In-Ga-Zn oxide (amorphous, 2:3:1 metal atomic ratio), O atom (bonded to 1 In and 2 Ga; to 2 In and 2 Ga without the defect; 3.19 Å from the defect) at an O vacancy (charge +2; the missing O was bonded to 3 In; nearest metals In at 2.2 Å, In at 2.4 Å, In at 2.7 Å, Ga at 2.8 Å and Zn at 3.3 Å) by LAK on r2SCAN geometries (remark: such values missed their lab check; a learned potential made the glass) → ¹⁷O quadrupolar coupling constant C_Q 4.44 MHz
m-Hf₀.₅Zr₀.₅O₂ (001) slab in vacuum (P21/c, 6 cation layers), Hf and Zr alternating by plane, 2×1 in-plane cell, bare surfaces, substitutional Zn on Hf (1) and O vacancies (1) per 53 Å² cell, dopants in the subsurface cation layer at the face with the lower undoped vacuum level by r2SCAN+rVV10 (remark: not checked against measurements) → Zn solution energy with wurtzite ZnO as source and monoclinic HfO₂ as sink 0.997 eV per Zn, doping-induced change in the vacuum-level step (face with the higher undoped vacuum level minus face with the lower) -0.51 eV
HfO2 (space group Pca21), Ta on Hf's site next to Y on Hf's site, in its lowest form at each charge by HSE (remark: not checked against measurements) → Ω_rel at q = 0 3.6 Å³, biaxial strain coefficient of the formation energy, (001) plane, tensile strain positive, charge state q = 0 -68 meV/%, dE_f/dε (uniaxial stress ∥ [100], tensile ε > 0, q = 0) -24 meV/%
an extra Nb atom in amorphous NbN, relaxed from the largest voids, mean over sites by r²SCAN (remark: this method missed its lab check; a learned potential made the glass; the glass settled further at some sites; other atoms move most in some hops; single hops understate the barrier to diffusion) → minimum migration energy for one hop 2.14 eV
interstitial hydrogen in amorphous indium tungsten zinc oxide (In:W:Zn = 3:1:2), mean over samples, EF = Ec, versus ½H₂ by HSE06 (relaxed in HSE06) (remark: a learned potential made the glass; not checked against measurements; single trapped electrons weren't searched, and may be lower in hybrids) → lowest defect formation energy over all sites, charge state +1 -0.63 eV, formation energy of the charge -1 defect at its most stable site, with only hydrides counted in the -1 state 0.01 eV
gaseous Pt(SiH2Cl)(CH3)2Cl(CO) by ωB97X-D3(BJ) → μ 3.89 D
transfer of one hydrogen atom from AlH(CH₃)₂* to the surface, leaving Al(CH₃)₂*, on Al/Ni-terminated NiAl(110) with Ni preadsorbed at an areal density of 22.4 nm⁻², cell cross-section 0.94 nm^2 by harmonic transition-state theory on r2SCAN+rVV10//rev-vdW-DF2 (remark: the same calculation in rev-vdW-DF2 missed its lab check on clean surfaces' barriers; the surface itself rearranges; may include the slab's own magnetism; the program warned about an electronic state; the layer rearranges into a higher form than its reference, and a lower one may exist; an adsorbed state may be short-lived; it may split as it lands) → lg(k_fwd/s⁻¹) at 200 °C 12.6, lg(k_fwd/s⁻¹) at 300 °C 12.7, lg(k_fwd/s⁻¹) at 400 °C 12.8
the reaction cyclo[CH2CH2CH2CHCH]* → cyclo[CH2CH2CHCHCH]* + H* on Al-terminated D023-ZrAl3(110) by harmonic transition-state theory on RPBE//rev-vdW-DF2 → lg(k_fwd/s⁻¹) at 200 °C 1.2, lg(k_fwd/s⁻¹) at 300 °C 3.2, lg(k_fwd/s⁻¹) at 400 °C 4.7, log10 kb (s⁻¹ per site, unit coverages) at 300 °C 3.8, log10 of the reactive sticking probability at 300 °C -12.9
Si(001)/SiO₂ interface, Si dangling bond (backed by three Si, a centre of the Pb family) near the interface, 0.9 Å into the Si from interface 1, total charge 0, reaction: Si• + H2 → Si-H + H by LC-ωPBE (remark: one path at one site in one model; the released atom ends up bonded, not free; the products have a lower arrangement; the same calculation in HSE06 missed its lab check) → back-reaction barrier, Eb,rev 0.81 eV, energy of the final state relative to the initial state 0.01 eV
single Pd atom adsorbed at a close-packed step of Ir(100) by GGA-PBEsol (remark: the same calculation in r2SCAN+rVV10 missed its lab check on metal adatoms) → ΔE_ads at the bottom of the step, from the free atom (negative for exothermic adsorption) -4.998 eV
the gas-phase dissociative electron attachment e⁻ + Ti(NMe2)3(O2CH) → Ti(NMe2)2(O2CH) + NMe2⁻ by ωB97M-V//ωB97X-D3(BJ) (remark: not checked against measurements) → minimum energy thermochemically required for the reaction at 0 K 2.29 eV
In-Ga-Zn oxide (amorphous, 1:3:6 metal atomic ratio), Zn atom (with a share of the trapped electrons; neighbours O at 1.98, 2.09 and 2.12 Å; nearest metal Zn at 2.55 Å; 1.58 Å from the defect) at an O vacancy (charge 0; the missing O was bonded to 1 In, 1 Ga and 2 Zn; nearest metals Zn at 1.6 Å, Zn at 1.7 Å, In at 2.2 Å, Ga at 2.4 Å and Zn at 2.8 Å) by LAK on r2SCAN geometries (remark: such values missed their lab check; a learned potential made the glass) → ⁶⁷Zn quadrupolar coupling constant C_Q -19.8 MHz, quadrupolar asymmetry 0.70
amorphous In-Ga oxide (In:Ga = 2:1), In atom (bonded to 5 O; 3.90 Å from the defect) at interstitial H (charge +1; as a hydroxyl; nearest metals Ga at 2.5 Å, In at 2.7 Å, In at 2.8 Å, Ga at 3.1 Å and In at 3.1 Å) by LAK on r2SCAN geometries (remark: such values missed their lab check, which had only other elements; a learned potential made the glass; includes a lasting rearrangement of the glass) → quadrupole coupling constant C_Q of ¹¹⁵In 176 MHz
α-quartz SiO₂, Zr–Zr defect pair (Zr_Si–Zr_Si), μ_tot(q = +1) = 1 μB, μ_tot(q = 0) = 0 μB by HISS (remark: it has rearranged away from the named sites; the pair isn't bound at some charges; one vibration describes it poorly; such barriers missed their lab check, and real ones can be far lower) → Eb,p (classical, CC diagram, q = 0 before capture) 0.11 eV
complex of one oxygen vacancy and 2 fluorine atoms near the interface of orthorhombic-phase HfO₂(100) on amorphous SiO₂, at a depth of 0.3 Å in orthorhombic HfO₂, measured from interface 1 by HSE (remark: one site in one model; not checked against measurements) → total detachment energy of 2 F to free atoms at unchanged charge state +2 5.74 eV, total detachment energy of 2 F to free atoms at unchanged charge state 0 10.35 eV, binding energy (positive if bound) relative to 2 free F atoms (Fermi level at the VBM of orthorhombic HfO2) 5.74 eV, binding energy (positive if bound) relative to 2 free F atoms (Fermi level at mid-gap of orthorhombic HfO2) 8.84 eV, binding energy (positive if bound) relative to 2 free F atoms (Fermi level at the CBM of orthorhombic HfO2) 8.47 eV
amorphous In-Ga-Zn oxide (In:Ga:Zn = 1:2:1), O atom (bonded to 2 Ga and 1 Zn at 1.82 to 1.97 Å), defect-free, quenched sample 6 by r2SCAN with semicore states (remark: such values missed their lab check; a learned potential made the glass) → ¹⁷O quadrupolar coupling constant C_Q -4.15 MHz
Ru(101̄1) with subsurface interstitial H, 10 H adatoms per cell (15.1 nm⁻²), the most weakly bound one moved to its preferred subsurface site no deeper than 2.15 Å while the rest remain adsorbed by BEEF-vdW on rescaled rev-vdW-DF2 geometries (remark: the same calculation in rev-vdW-DF2 missed its lab check on pure metals) → energy referenced to hydrogen adsorbed on the surface 0.79 eV
zb-ZnO:Co with Co on 16.7% of cation sites, zero pressure, one Zn₄₀Co₈O₄₈ SQS by DFT-LDA (remark: not checked against measurements; an electronic state is unsure) → unit-cell parameter a 4.477 Å
wurtzite ZnO(101̄0) face after fluorination to 11.9 F atoms per nm², O atom (in C5H7O2; bonded to C, and to 2 Zn of the surface) of reacted acetylacetone (enol) (split into C5H7O2 (on Zn) and H (on O)), surface coverage 0.75 nm⁻² by PBEsol ΔSCF on r2SCAN+rVV10 geometries (remark: not checked against measurements; the surface is metastable, as it has a lower form; other products may be lower) → core-level shift (CLS) of O 1s with respect to O bound to C in the free acetylacetone molecule 0.70 eV
amorphous In-Ga-Zn oxide (In:Ga:Zn = 3:1:1), In atom (bonded to 6 O; 3.44 Å from the defect) at interstitial H (charge -1; as H on metal; nearest metals In at 1.9 Å, In at 2.0 Å, Zn at 2.7 Å, Ga at 2.9 Å and In at 3.4 Å) by LAK on r2SCAN geometries (remark: such values missed their lab check, which had only other elements; a learned potential made the glass; usually not the lowest form at this charge) → quadrupole coupling constant C_Q of ¹¹⁵In -214 MHz
gaseous Cu(OH)2, name: dihydroxocopper by G0W0@ωB97X-D3(BJ)//ωB97X-D3(BJ) (remark: not checked against measurements) → ionization energy of occupied level 1, counted from the highest, degenerate levels grouped 10.8 eV, ionization energy of occupied level 2, counted from the highest, degenerate levels grouped 11.0 eV, ionization energy of occupied level 3, counted from the highest, degenerate levels grouped 11.2 eV, ionization energy of occupied level 4, counted from the highest, degenerate levels grouped 11.3 eV, ionization energy of occupied level 5, counted from the highest, degenerate levels grouped 12.0 eV, ionization energy of occupied level 6, counted from the highest, degenerate levels grouped 12.1 eV
Mo₂C (space group Pbcn), Rhᵢ diffusion, axes a < c < b by r²SCAN → Bader charge of Rh in the lowest-energy configuration -0.58 e, magnetic moment of Rh in the lowest-energy state 0 Bohr magnetons, ΔV_rel (ground state) 16.3 Å³, closest Rh-Mo contact in the lowest-energy structure 2.27 Å, closest Rh-C contact in the lowest-energy structure 2.37 Å
reaction Rh(CH2CHCH2)(CO)2* → Rh(CH2CCH2)(CO)2* + H* on Si-terminated MnP-type RhSi(011) (axes b < a < c) precovered with 3.8 N(CH3)2 per nm², cell cross-section 1.58 nm^2 by rev-vdW-DF2 (remark: this method missed its lab check on clean surfaces' barriers; the barrier may be too low, as DFT didn't follow the whole path) → activation energy (Ea) relative to the adsorbed reactant state 1.74 eV, TS energy vs. gas-phase reactant -0.40 eV, transition-state destabilization relative to the clean surface, both energies referenced to the gas (positive = less stable) 0.61 eV
wurtzite AlN (space group P63mc), Si on Al's site next to a vacancy of N, net spin 1 μB at charge +3 and 0 μB at charge +2, in a metastable form at charge +3 by HSE (remark: one charge is never the lowest (negative U); the pair isn't bound at some charges) → (+3/+2) defect level above the top of the valence band 0.42 eV, (+3/+2) defect level below the bottom of the conduction band 5.17 eV